DFT results

Al7BN8 (#8), chromium at an interstitial site (Cr_i), ordered phase of the alloy by DFT-HSE06 (remark: a lower state may be missing; less sure for a partly filled d or f shell; the host's gap may be too narrow; this method missed its lab check) → transition level above valence band (-1/-3) 4.22 eV, transition level below conduction band (-1/-3) 0.83 eV
hydroxylated rutile SnO2(110), with 4.7 terminal OH and 4.7 bridging OH per nm², surface O atom (bonded to 2 Sn, and to Al of the adsorbate; 0.7 Å below the adsorbate-free surface's top heavy atom) beside the adsorbed product of the step O-H* + AlMe3 → O-AlMe2* + CH4, coverage 0.78 per nm² by r2SCAN+rVV10 (remark: the product may have lower forms) → shortest bond length O-Sn 2.06 Å, longest bond length O-Sn 2.07 Å, bond length O-Al (to the adsorbate) 1.84 Å